r2SCAN meta-GGA gives an O atom (bonded to 2 In and 2 Ga; 3.09 Å from the defect) at interstitial H (charge -1; as H on metal; nearest metals In at 1.8 Å, Ga at 2.1 Å, In at 2.3 Å, Ga at 3.3 Å and In at 3.4 Å) in amorphous indium-gallium oxide (1:1 In:Ga) (remark: such values missed their lab check; a learned potential made the glass; usually not the lowest form at this charge) a quadrupole coupling C_Q of ¹⁷O of -1.56 MHz and a field-gradient asymmetry η of 0.52. HSE06 on r2SCAN geometries gives an O atom (bonded to 4 In; 3.82 Å from the defect) at an O vacancy (charge +2; the missing O was bonded to 3 In; nearest metals In at 2.2 Å, In at 2.4 Å, In at 2.6 Å, In at 3.2 Å and Zn at 3.3 Å) in amorphous indium-zinc oxide (2:1 In:Zn) (remark: such values missed their lab check; a learned potential made the glass) a quadrupole coupling C_Q of ¹⁷O of 1.94 MHz. HSE06 on r2SCAN geometries predicts that an O atom (bonded to 1 In, 1 Ga and 1 Zn; 2.93 Å from the defect) at an O vacancy holding one H (charge +1; as H on metal; the missing O was bonded to 2 In, 1 Ga and 1 Zn; nearest metals In at 2.1 Å, In at 2.3 Å, Ga at 2.3 Å, Zn at 3.0 Å and Zn at 3.4 Å) in amorphous 2:1:3 indium-gallium-zinc oxide (remark: such values missed their lab check; a learned potential made the glass) has a quadrupole coupling C_Q of ¹⁷O of -2.36 MHz. r2SCAN meta-GGA predicts that an O atom (bonded to 1 In, 1 Ga and 1 Zn; 3.69 Å from the defect) at interstitial H (charge +1; as a hydroxyl; nearest metals Zn at 2.3 Å, Zn at 2.4 Å, Zn at 2.5 Å, In at 2.5 Å and In at 2.7 Å) in am-InGaZnO4 (remark: such values missed their lab check; a learned potential made the glass) has a quadrupole coupling C_Q of ¹⁷O of 4.51 MHz and a field-gradient asymmetry η of 0.89. r2SCAN meta-GGA predicts that an O atom (bonded to 1 In and 3 Zn; 3.00 Å from the defect) at an O vacancy holding one H (charge +1; as H on metal; the missing O was bonded to 1 In and 3 Zn; nearest metals Zn at 2.0 Å, Zn at 2.0 Å, In at 2.4 Å, Zn at 2.4 Å and Zn at 3.2 Å) in amorphous In-Zn oxide (In:Zn = 1:3) (remark: such values missed their lab check; a learned potential made the glass) has a quadrupole coupling C_Q of ¹⁷O of -1.15 MHz and a field-gradient asymmetry η of 0.72. HSE06 on r2SCAN geometries gives an O atom (bonded to 1 In and 2 Ga; 2.05 Å from the defect) at interstitial H (charge +1; as a hydroxyl; nearest metals Ga at 2.4 Å, Zn at 2.5 Å, Ga at 2.5 Å, Ga at 2.8 Å and In at 2.9 Å) in amorphous 2:2:1 indium-gallium-zinc oxide (remark: such values missed their lab check; a learned potential made the glass; includes a lasting rearrangement of the glass) a quadrupole coupling C_Q of ¹⁷O of 5.23 MHz. r2SCAN with semicore states gives an O atom (bonded to 1 In and 2 Ga at 1.85 to 2.16 Å) in amorphous 2:1:1 indium-gallium-zinc oxide (defect-free quenched configuration #5) (remark: such values missed their lab check; a learned potential made the glass; the sign means little, as η is near 1) a quadrupole coupling C_Q of ¹⁷O of 5.18 MHz. r2SCAN meta-GGA gives an O atom (bonded to 2 Ga and 1 Zn; 3.18 Å from the defect) at an O vacancy (charge +2; the missing O was bonded to 1 In and 2 Ga; nearest metals Ga at 2.4 Å, In at 2.5 Å, Ga at 2.9 Å, Ga at 2.9 Å and Ga at 3.3 Å) in amorphous 1:4:1 indium-gallium-zinc oxide (remark: such values missed their lab check; a learned potential made the glass) a quadrupole coupling C_Q of ¹⁷O of 5.95 MHz and a field-gradient asymmetry η of 0.18. HSE06 on r2SCAN geometries gives an O atom (bonded to 1 Ga and 2 Zn; 3.06 Å from the defect) at an O vacancy (charge 0; the missing O was bonded to 1 Ga and 2 Zn; nearest metals Ga at 1.6 Å, Zn at 1.7 Å, Zn at 2.4 Å, Zn at 2.8 Å and Zn at 2.8 Å) in amorphous Ga-Zn oxide (Ga:Zn = 1:5) (remark: such values missed their lab check; a learned potential made the glass; the sign means little, as η is near 1) a quadrupole coupling C_Q of ¹⁷O of -3.56 MHz. LAK on r2SCAN geometries predicts that an O atom (bonded to 1 In, 1 Ga and 1 Zn; 2.92 Å from the defect) at an O vacancy holding one H (charge +1; as H on metal; the missing O was bonded to 1 In and 3 Zn; nearest metals Zn at 2.0 Å, In at 2.1 Å, Zn at 2.4 Å, Zn at 2.5 Å and Zn at 3.4 Å) in amorphous 3:1:2 indium-gallium-zinc oxide (remark: such values missed their lab check; a learned potential made the glass) has a quadrupole coupling C_Q of ¹⁷O of 5.16 MHz. r2SCAN meta-GGA predicts that an O atom (bonded to 3 Ga; to 2 Ga and 1 Zn without the defect; 3.12 Å from the defect) at an O vacancy (charge 0; the missing O was bonded to 3 Ga; nearest metals Ga at 1.6 Å, Ga at 1.6 Å, Ga at 2.3 Å, Ga at 3.3 Å and Ga at 3.7 Å) in amorphous gallium-zinc oxide (5:1 Ga:Zn) (remark: such values missed their lab check; a learned potential made the glass; the sign means little, as η is near 1) has a quadrupole coupling C_Q of ¹⁷O of 4.35 MHz and a field-gradient asymmetry η of 0.97. r2SCAN meta-GGA predicts that an O atom (bonded to 1 Ga and 2 Zn; 2.30 Å from the defect) at an O vacancy (charge +2; the missing O was bonded to 1 In and 3 Zn; nearest metals In at 1.6 Å, Zn at 2.5 Å, Zn at 2.5 Å, Zn at 2.7 Å and Ga at 3.0 Å) in amorphous In-Ga-Zn oxide (In:Ga:Zn = 1:1:4) (remark: such values missed their lab check; a learned potential made the glass) has a quadrupole coupling C_Q of ¹⁷O of 4.81 MHz and a field-gradient asymmetry η of 0.56. r2SCAN with semicore states gives an O atom (bonded to 2 In, 1 Ga and 1 Zn at 1.86 to 2.27 Å) in amorphous 4:2:3 indium-gallium-zinc oxide (defect-free quenched configuration #1) (remark: such values missed their lab check; a learned potential made the glass) a quadrupole coupling C_Q of ¹⁷O of 3.14 MHz. HSE06 on r2SCAN geometries predicts that an O atom (of a hydroxyl; neighbours Zn at 1.98 Å (which has 3 O), In at 2.21 Å (6 O), In at 2.23 Å (6 O); H at 1.015 Å; 1.01 Å from the defect) at an O vacancy holding two H (charge +2; as one H on metal and a hydroxyl; the missing O was bonded to 1 In, 1 Ga and 1 Zn; nearest metals Zn at 1.7 Å, Ga at 2.0 Å, In at 2.8 Å, Zn at 3.3 Å and Zn at 3.3 Å) in amorphous 5:1:6 indium-gallium-zinc oxide (remark: such values missed their lab check; a learned potential made the glass) has a quadrupole coupling C_Q of ¹⁷O of -3.72 MHz and a field-gradient asymmetry η of 0.46. HSE06 on r2SCAN geometries predicts that an O atom (bonded to 3 In at 2.10 to 2.27 Å) in amorphous indium-gallium oxide (3:1 In:Ga) (defect-free quenched configuration #1) (remark: such values missed their lab check; a learned potential made the glass) has a quadrupole coupling C_Q of ¹⁷O of 5.12 MHz. HSE06 on r2SCAN geometries gives an O atom (bonded to 1 In and 2 Ga; 2.50 Å from the defect) at interstitial H (charge -1; as H on metal; nearest metals Ga at 1.8 Å, In at 2.0 Å, Ga at 2.8 Å, Ga at 3.0 Å and Ga at 3.2 Å) in amorphous 2:3:1 indium-gallium-zinc oxide (remark: such values missed their lab check; a learned potential made the glass; usually not the lowest form at this charge) a quadrupole coupling C_Q of ¹⁷O of 5.89 MHz.